solid Co(C6H10)(C5H5) (C6H10 has SMILES C=C(C)C(=C)C), molecular solid crystallizing in P21/c, primitive cell containing 4 formula units by r2SCAN+rVV10//rev-vdW-DF2 (remark: the same calculation in rev-vdW-DF2 missed its lab check on differences between like compounds; melting and decomposition are ignored; a very soft mode may overstate the entropy and pressure) => log10 VP (Pa, 0 °C) -1.1, log10 VP (Pa, 25 °C) 0.3, log10 VP (Pa, 50 °C) 1.4, log10 VP (Pa, 100 °C) 3.3, sublimation temperature at 1 Torr vapor pressure 340 K
Os$_3$(CO)$_{12}$ in solid form, molecular solid crystallizing in P21/c, primitive cell containing 4 formula units by PBE0-D4//rev-vdW-DF2 (remark: the same calculation in rev-vdW-DF2 missed its lab check on differences between like compounds; melting and decomposition are ignored; this method overstates metal-organics' vapor pressures, on average over tenfold) => log10 VP (Pa, 25 °C) -2.8, log10 VP (Pa, 75 °C) 0.3, log10 VP (Pa, 125 °C) 2.6, sublimation temperature at 1 Torr vapor pressure 388 K
solid Ga(C9H11F6N2O)(Me)2 (C9H11F6N2O has SMILES CN(C)CCN=C(C=C([O-])C(F)(F)F)C(F)(F)F), molecular crystal, space group P21/c, 4 formula units per primitive cell, hypothetical packing copied from the In analogue, an ordered model of a disordered crystal by r2SCAN-D4//rev-vdW-DF2 (remark: the same calculation in rev-vdW-DF2 missed its lab check on differences between like compounds; melting and decomposition are ignored; this method overstates metal-organics' vapor pressures, on average over tenfold) => log10 VP (Pa, 25 °C) 0.3, log10 VP (Pa, 75 °C) 2.7, log10 VP (Pa, 125 °C) 4.4, sublimation temperature at 1 Torr vapor pressure 336 K
solid Ni(C10H20N3S2)2 (C10H20N3S2 has SMILES CCN(CC)C(=S)N=C([S-])N(CC)CC), molecular solid crystallizing in P-1, primitive cell containing 2 formula units by r2SCAN+rVV10//rev-vdW-DF2 (remark: the same calculation in rev-vdW-DF2 missed its lab check on differences between like compounds; melting and decomposition are ignored; a very soft mode may overstate the entropy and pressure) => log10 VP (Pa, 25 °C) -17.4, log10 VP (Pa, 275 °C) 0.2, log10 VP (Pa, 325 °C) 1.9, log10 VP (Pa, 375 °C) 3.4, sublimation temperature at 1 Torr vapor pressure 605 K
solid Cu(C15H21N2)2 (C15H21N2 has SMILES CN=C(C=C(C)[N-]CC(C)C)c1ccccc1), molecular solid crystallizing in C2/c, primitive cell containing 2 formula units by r2SCAN+rVV10//rev-vdW-DF2 (remark: the same calculation in rev-vdW-DF2 missed its lab check on differences between like compounds; melting and decomposition are ignored) => log10 VP (Pa, 25 °C) -9.9, log10 VP (Pa, 150 °C) -0.7, log10 VP (Pa, 200 °C) 1.7, log10 VP (Pa, 250 °C) 3.5, sublimation temperature at 1 Torr vapor pressure 485 K
solid Ni(C12H28NP2Se)2 (C12H28NP2Se has SMILES CC(C)P(N=P([Se-])(C(C)C)C(C)C)C(C)C), molecular solid crystallizing in P21/c, primitive cell containing 2 formula units by r2SCAN+rVV10//rev-vdW-DF2 (remark: the same calculation in rev-vdW-DF2 missed its lab check on differences between like compounds; melting and decomposition are ignored) => log10 VP (Pa, 25 °C) -15.0, log10 VP (Pa, 275 °C) 0.7, log10 VP (Pa, 325 °C) 2.3, log10 VP (Pa, 375 °C) 3.6, sublimation temperature at 1 Torr vapor pressure 593 K
solid Cu(thd)2, molecular solid crystallizing in P21/c, primitive cell containing 2 formula units by rev-vdW-DF2 (remark: this method missed its lab check on differences between like compounds; melting and decomposition are ignored; this method overstates metal-organics' vapor pressures, on average over tenfold; a very soft mode may overstate the entropy and pressure; this functional's sublimation energies depend on the pseudopotentials) => log10 VP (Pa, 25 °C) -6.1, log10 VP (Pa, 125 °C) 0.3, log10 VP (Pa, 175 °C) 2.4, log10 VP (Pa, 225 °C) 4.0, sublimation temperature at 1 Torr vapor pressure 442 K
solid-phase Ga(C$_7$H$_{13}$N)Cl$_2$H (with C$_7$H$_{13}$N given by the SMILES C$_1$CN$_2$CCC$_1$CC$_2$), molecular crystal, space group Pbcm, 4 formula units per primitive cell by r2SCAN-D4//rev-vdW-DF2 (remark: the same calculation in rev-vdW-DF2 missed its lab check on differences between like compounds; melting and decomposition are ignored; this method overstates metal-organics' vapor pressures, on average over tenfold) => log10 VP (Pa, 25 °C) -2.4, log10 VP (Pa, 100 °C) 1.1, log10 VP (Pa, 150 °C) 2.7, log10 VP (Pa, 200 °C) 4.0, sublimation temperature at 1 Torr vapor pressure 403 K
solid Ru(C5H4Me)2, hypothetical P21/c molecular crystal with 4 formula units in the primitive cell, packing taken from the Fe analog by r2SCAN+rVV10//rev-vdW-DF2 (remark: the same calculation in rev-vdW-DF2 missed its lab check on differences between like compounds; melting and decomposition are ignored) => log10 VP (Pa, 25 °C) -1.1, log10 VP (Pa, 75 °C) 1.3, log10 VP (Pa, 125 °C) 3.0, sublimation temperature at 1 Torr vapor pressure 371 K
solid Cu(C14H28N3OS)2 (C14H28N3OS has SMILES CC(C)N(C(=O)N=C([S-])N(C(C)C)C(C)C)C(C)C), crystalline molecular solid, P-1 symmetry, primitive-cell Z = 1 by rev-vdW-DF2 (remark: this method missed its lab check on differences between like compounds; melting and decomposition are ignored; this method overstates metal-organics' vapor pressures, on average over tenfold; a very soft mode may overstate the entropy and pressure; this functional's sublimation energies depend on the pseudopotentials) => log10 VP (Pa, 25 °C) -13.6, log10 VP (Pa, 200 °C) -0.3, log10 VP (Pa, 250 °C) 1.8, log10 VP (Pa, 300 °C) 3.6, sublimation temperature at 1 Torr vapor pressure 531 K
solid Co(C7H10N2)2(C8H5F3NO)2 (C7H10N2 has SMILES CN(C)c1ccncc1, C8H5F3NO has SMILES [O-]C(=Cc1ccccn1)C(F)(F)F), crystalline molecular solid, P-1 symmetry, primitive-cell Z = 1 by r2SCAN-D4//rev-vdW-DF2 (remark: the same calculation in rev-vdW-DF2 missed its lab check on differences between like compounds; melting and decomposition are ignored; this method overstates metal-organics' vapor pressures, on average over tenfold; a free molecule has an imaginary mode; a very soft mode may overstate the entropy and pressure) => log10 VP (Pa, 25 °C) -15.4, log10 VP (Pa, 275 °C) 1.5, log10 VP (Pa, 325 °C) 3.1, log10 VP (Pa, 375 °C) 4.5, sublimation temperature at 1 Torr vapor pressure 567 K
solid Cu(tfac)2, crystalline molecular solid, P-1 symmetry, primitive-cell Z = 1 by rev-vdW-DF2 (remark: this method missed its lab check on differences between like compounds; melting and decomposition are ignored; this method overstates metal-organics' vapor pressures, on average over tenfold; a very soft mode may overstate the entropy and pressure; this functional's sublimation energies depend on the pseudopotentials) => log10 VP (Pa, 25 °C) -2.8, log10 VP (Pa, 75 °C) 0.3, log10 VP (Pa, 125 °C) 2.5, log10 VP (Pa, 175 °C) 4.3, sublimation temperature at 1 Torr vapor pressure 388 K